## Zr2ON2 (space group P1), interstitial H
r²SCAN with HSE06 band edges results
(1-/1+) level relative to the valence band maximum: 2.00 eV
(1-/1+) level's depth below the conduction band minimum: 0.65 eV

## Sr2Ge2Se5 (space group P21/c), Cl on Se's site, site 4e at 0.32 0.51 0.29
r²SCAN+rVV10 with HSE06 band edges results
remark: further charges may be stable
(1-/1+) level relative to the valence band maximum: 1.80 eV
(1-/1+) level's depth below the conduction band minimum: 0.35 eV

## Bi6HfO8(PO4)2 (space group C2, #5), O_i
HSE06 results
remark: further charges may be stable
(0/2+) level relative to the valence band maximum: 1.10 eV
(0/2+) level's depth below the conduction band minimum: 3.02 eV
(1-/0) level relative to the valence band maximum: 1.50 eV
(1-/0) level's depth below the conduction band minimum: 2.62 eV
(2-/1-) level relative to the valence band maximum: 1.63 eV
(2-/1-) level's depth below the conduction band minimum: 2.49 eV

## 2H-molybdenum(IV) selenide, Se_Mo
r²SCAN+rVV10 with HSE06 band edges results
remark: further charges may be stable
(1-/0) level relative to the valence band maximum: 0.75 eV
(1-/0) level's depth below the conduction band minimum: 0.65 eV
(2-/1-) level relative to the valence band maximum: 1.34 eV
(2-/1-) level's depth below the conduction band minimum: 0.05 eV

## Y4Si2O7S3 (space group I4_1/amd, #141), F_S, Wyckoff site 4a, x = 0, y = 0.75, z = 0.12
HSE06 results
(0/1+) level relative to the valence band maximum: 3.47 eV
(0/1+) level's depth below the conduction band minimum: 0.06 eV

## Ac3Si2S8I (space group C2/c, #15), S_Si
HSE06 results
(4-/2-) level relative to the valence band maximum: 2.59 eV
(4-/2-) level's depth below the conduction band minimum: 1.42 eV

## alpha-aluminium oxide (space group R-3c, #167), F_O-Ge_Al associate
r2SCAN results
(0/2+) level relative to the valence band maximum: 3.80 eV

## SiSe2 (space group P21/c), Mn on Si's site, site 4e at 0.34 0.15 0.72
HSE06 results
(0/1+) level relative to the valence band maximum: 0.02 eV
(0/1+) level's depth below the conduction band minimum: 3.07 eV
(1-/0) level relative to the valence band maximum: 1.03 eV
(1-/0) level's depth below the conduction band minimum: 2.06 eV
(2-/1-) level relative to the valence band maximum: 2.16 eV
(2-/1-) level's depth below the conduction band minimum: 0.93 eV

## W3Te2Se4 (space group P-6m2, #187), Nb_W, 2h site at (1/3, 2/3, 0.33)
r²SCAN+rVV10 with HSE06 band edges results
(1-/0) level relative to the valence band maximum: 0.08 eV
(1-/0) level's depth below the conduction band minimum: 1.01 eV

## BN (space group F-43m), interstitial Li
r²SCAN with HSE06 band edges results
(0/1+) level relative to the valence band maximum: 5.69 eV
(0/1+) level's depth below the conduction band minimum: 0.11 eV

## 2H-tungsten(IV) selenide, N_Se-P_Se associate
HSE06 results
(1-/0) level relative to the valence band maximum: 0.38 eV
(1-/0) level's depth below the conduction band minimum: 1.07 eV

## Ba2BiInSe5 (space group Cmc21), F on Se's site, site 4a at 0 0.5 0.91
HSE06 results
(1-/1+) level relative to the valence band maximum: 1.60 eV
(1-/1+) level's depth below the conduction band minimum: 0.18 eV

## diamond cubic Si (space group Fd-3m), S on Si's site next to interstitial O
HSE06 results
(1+/2+) level relative to the valence band maximum: 0.49 eV
(1+/2+) level's depth below the conduction band minimum: 0.66 eV
(0/1+) level relative to the valence band maximum: 0.81 eV
(0/1+) level's depth below the conduction band minimum: 0.33 eV

## zirconium(IV) molybdate (space group C2/m, #12), Nb_Mo
DD-RSH-CAM results
(2+/3+) level relative to the valence band maximum: 1.63 eV
(2+/3+) level's depth below the conduction band minimum: 4.28 eV
(1-/0) level relative to the valence band maximum: 2.51 eV
(1-/0) level's depth below the conduction band minimum: 3.40 eV

## Cu2CdSiTe2S2 (space group Fmm2), F on Te's site
HSE06 results
remark: further charges may be stable
(1-/1+) level relative to the valence band maximum: 1.09 eV
(1-/1+) level's depth below the conduction band minimum: 0.08 eV

## low quartz (silicon(IV) oxide), F_i-F_i associate
r2SCAN results
remark: the host may rearrange around F_i–F_i(0)
(2-/0) level relative to the valence band maximum: 2.42 eV

## Sr2O(CN2) (space group R-3m), F on O's site
DD-RSH-CAM results
remark: further charges may be stable
(0/1+) level relative to the valence band maximum: 5.45 eV
(0/1+) level's depth below the conduction band minimum: 0.95 eV
(1-/0) level relative to the valence band maximum: 6.01 eV
(1-/0) level's depth below the conduction band minimum: 0.38 eV

## Hf3GeO8 (space group P-43m, #215), Sb_Ge
HSE06 results
(1-/1+) level relative to the valence band maximum: 4.19 eV
(1-/1+) level's depth below the conduction band minimum: 1.92 eV

## KBOF2 (space group P21/c), K vacancy, site 4e at 0.1 0.09 0.43
DD-RSH-CAM results
remark: further charges may be stable
(1-/0) level relative to the valence band maximum: 3.94 eV
(1-/0) level's depth below the conduction band minimum: 8.11 eV

## Ge2P2S6 (space group Pc, #7), As_S, Wyckoff site 2a, x = 0.2, y = 0.07, z = 0.34
r²SCAN+rVV10 with HSE06 band edges results
(1+/2+) level relative to the valence band maximum: 0.28 eV
(1+/2+) level's depth below the conduction band minimum: 2.61 eV
(1-/0) level relative to the valence band maximum: 1.01 eV
(1-/0) level's depth below the conduction band minimum: 1.88 eV

## SrAg2SiS4 (space group I222), Si vacancy
HSE06 results
(2-/0) level relative to the valence band maximum: 0.42 eV
(2-/0) level's depth below the conduction band minimum: 1.29 eV
(4-/2-) level relative to the valence band maximum: 1.11 eV
(4-/2-) level's depth below the conduction band minimum: 0.59 eV

## ZnAu2F8 (space group P21/c), F vacancy, site 4e at 0.07 0.1 0.19
HSE06 results
remark: further charges may be stable
(0/1+) level relative to the valence band maximum: 1.42 eV
(0/1+) level's depth below the conduction band minimum: 2.50 eV

## HfSiO4 (space group I41/amd), Si on Hf's site next to interstitial H
HSE06 results
(1+/2+) level relative to the valence band maximum: 0.33 eV
(1+/2+) level's depth below the conduction band minimum: 6.91 eV
(1-/1+) level relative to the valence band maximum: 3.97 eV
(1-/1+) level's depth below the conduction band minimum: 3.28 eV

## zinc-blende gallium monoarsenide (space group F-43m, #216), v_As
r2SCAN results
remark: v_As can rearrange into a lower defect
(1+/3+) level relative to the valence band maximum: -0.16 eV
(1-/1+) level relative to the valence band maximum: 0.56 eV